Computed values

Crystal	Symmetry	Theory	Result
ordered Cu2Si0.5Ge0.5Te3	Cm	r2SCAN	Ge–neighbour distance averaged over the 4 closest atoms 2.671 angstrom; Si–neighbour distance averaged over the 4 closest atoms 2.577 angstrom
ordered K2Si0.5Ge0.5As2	I222	HSE06	Ge–neighbour distance averaged over the 4 closest atoms 2.453 angstrom
CaZrSiGeO7	P1	r2SCAN	Ge–neighbour distance averaged over the 4 closest atoms 1.750 angstrom
In2Ge2O7	P21/c	HSE06	Ge–neighbour distance averaged over the 4 closest atoms 1.742 angstrom
ordered BaSi0.25Ge0.75O3	P1	PBEsol	Ge–neighbour distance averaged over the 4 closest atoms 1.773 angstrom
Sn4SiGe5	Imm2	r2SCAN	Ge–neighbour distance averaged over the 4 closest atoms 2.581 angstrom
thortveitite-type Sc2Ge2O7	-	r2SCAN	Ge–neighbour distance averaged over the 4 closest atoms 1.747 angstrom
ordered Sn0.25Si0.625Ge0.125	Pm	r2SCAN	Ge–neighbour distance averaged over the 4 closest atoms 2.456 angstrom; Si–neighbour distance averaged over the 4 closest atoms 2.481 angstrom